Calculated properties

DFT-r2SCAN gives Ag2Ba2Sn (C2/c) a CIELAB lightness of 77, a CIELAB red-green coordinate a* of 0.00, a b* (CIELAB color) of 7 and a CIELAB chroma C* of 7. DFT-r2SCAN predicts that CaMoB3 (P21/m) has a CIELAB lightness of 76, a CIELAB red-green coordinate a* of -3, a b* (CIELAB color) of 3 and a CIELAB chroma C* of 4. DFT-r2SCAN gives Mg2Sc2Ti (I4/mmm) a CIELAB lightness of 83, a CIELAB red-green coordinate a* of -2, a b* (CIELAB color) of 7 and a CIELAB chroma C* of 8. DFT-r2SCAN predicts that MnPV (P-62m) has a CIELAB lightness of 80, a CIELAB red-green coordinate a* of -1, a b* (CIELAB color) of 6 and a CIELAB chroma C* of 6. DFT-r2SCAN predicts that FeTi2W (P4/mmm) has a CIELAB lightness of 77, a CIELAB red-green coordinate a* of 2, a b* (CIELAB color) of 1 and a CIELAB chroma C* of 2. DFT-r2SCAN gives CoLa4Pt (C2/c) a CIELAB lightness of 75, a CIELAB red-green coordinate a* of -1, a b* (CIELAB color) of 0.00 and a CIELAB chroma C* of 1. DFT-r2SCAN predicts that CuGa4Ir3Sr2 (P-4m2) has a CIELAB lightness of 80, a CIELAB red-green coordinate a* of 1, a b* (CIELAB color) of 1 and a CIELAB chroma C* of 2. DFT-r2SCAN gives Ca4InPd (C2/c) a CIELAB lightness of 84, a CIELAB red-green coordinate a* of -1, a b* (CIELAB color) of 7 and a CIELAB chroma C* of 7. DFT-r2SCAN predicts that AlRh2Si (Cmcm) has a CIELAB lightness of 69, a CIELAB red-green coordinate a* of -3, a b* (CIELAB color) of -2 and a CIELAB chroma C* of 4. DFT-r2SCAN gives YZrIr (P-62m) a CIELAB lightness of 71, a CIELAB red-green coordinate a* of 5, a b* (CIELAB color) of -1 and a CIELAB chroma C* of 5. DFT-r2SCAN gives As2Sb3Sc6Se (C2/m) a CIELAB lightness of 69, a CIELAB red-green coordinate a* of 1, a b* (CIELAB color) of -4 and a CIELAB chroma C* of 4. DFT-r2SCAN predicts that Al4Ge2PtTh (R-3m) has a CIELAB lightness of 78, a CIELAB red-green coordinate a* of 0.00, a b* (CIELAB color) of 3 and a CIELAB chroma C* of 3. DFT-r2SCAN predicts that Cu2Pt (C2/m) has a CIELAB lightness of 83, a CIELAB red-green coordinate a* of 0.00, a b* (CIELAB color) of 5 and a CIELAB chroma C* of 5. DFT-r2SCAN gives NbTa6 (R-3) a CIELAB lightness of 69, a CIELAB red-green coordinate a* of 10, a b* (CIELAB color) of -4 and a CIELAB chroma C* of 11. DFT-r2SCAN gives Au3Cu2La3 (Cmcm) a CIELAB lightness of 79, a CIELAB red-green coordinate a* of 4, a b* (CIELAB color) of 11 and a CIELAB chroma C* of 12. DFT-r2SCAN predicts that BaPt5Sn3 (Cmcm) has a CIELAB lightness of 78, a CIELAB red-green coordinate a* of -1, a b* (CIELAB color) of 5 and a CIELAB chroma C* of 5. DFT-r2SCAN gives AlCuLa2 (P21/m) a CIELAB lightness of 82, a CIELAB red-green coordinate a* of -1, a b* (CIELAB color) of 4 and a CIELAB chroma C* of 4. DFT-r2SCAN gives Al4CuPtY2 (Amm2) a CIELAB lightness of 79, a CIELAB red-green coordinate a* of 0.00, a b* (CIELAB color) of 2 and a CIELAB chroma C* of 2. DFT-r2SCAN predicts that Ir4P3Sr (P4/mmm) has a CIELAB lightness of 75, a CIELAB red-green coordinate a* of 0.00, a b* (CIELAB color) of 1 and a CIELAB chroma C* of 1. DFT-r2SCAN predicts that AuPdZr2 (P4/mmm) has a CIELAB lightness of 82, a CIELAB red-green coordinate a* of 5, a b* (CIELAB color) of 18 and a CIELAB chroma C* of 19. DFT-r2SCAN gives BaAg2Au (R3m) a CIELAB lightness of 79, a CIELAB red-green coordinate a* of -1, a b* (CIELAB color) of 10 and a CIELAB chroma C* of 10. DFT-r2SCAN predicts that Ti2ZnC (R-3m) has a CIELAB lightness of 72, a CIELAB red-green coordinate a* of 6, a b* (CIELAB color) of -4 and a CIELAB chroma C* of 7. DFT-r2SCAN gives Cu3Pd2Pt3 (C2/m) a CIELAB lightness of 85, a CIELAB red-green coordinate a* of 1, a b* (CIELAB color) of 3 and a CIELAB chroma C* of 4. DFT-r2SCAN gives Al2Ni9Zr (P4/mmm) a CIELAB lightness of 83, a CIELAB red-green coordinate a* of 2, a b* (CIELAB color) of 6 and a CIELAB chroma C* of 6. DFT-r2SCAN predicts that Bi4Pd2Rh (C2/m) has a CIELAB lightness of 84, a CIELAB red-green coordinate a* of 2, a b* (CIELAB color) of 4 and a CIELAB chroma C* of 5. DFT-r2SCAN gives AgMg4Rh2 (R-3m) a CIELAB lightness of 83, a CIELAB red-green coordinate a* of 0.00, a b* (CIELAB color) of 6 and a CIELAB chroma C* of 6. DFT-r2SCAN gives CoNiSc (Imma) a CIELAB lightness of 83, a CIELAB red-green coordinate a* of -1, a b* (CIELAB color) of 6 and a CIELAB chroma C* of 7. DFT-r2SCAN gives Ca2In3 (Fdd2) a CIELAB lightness of 85, a CIELAB red-green coordinate a* of -1, a b* (CIELAB color) of 10 and a CIELAB chroma C* of 10. r2SCAN+rVV10 gives AgGaSe2 (Pmn21) a CIELAB lightness of 61, a CIELAB red-green coordinate a* of -1, a b* (CIELAB color) of 6 and a CIELAB chroma C* of 6. DFT-r2SCAN gives Co2RhV (P4/mmm) a CIELAB lightness of 86, a CIELAB red-green coordinate a* of -2, a b* (CIELAB color) of 0.00 and a CIELAB chroma C* of 2. DFT-r2SCAN predicts that GaLa2NiSi2 (Imm2) has a CIELAB lightness of 74, a CIELAB red-green coordinate a* of -1, a b* (CIELAB color) of 2 and a CIELAB chroma C* of 2. DFT-r2SCAN predicts that Ge2LaPt (Immm) has a CIELAB lightness of 74, a CIELAB red-green coordinate a* of 0.00, a b* (CIELAB color) of 0.00 and a CIELAB chroma C* of 0.00.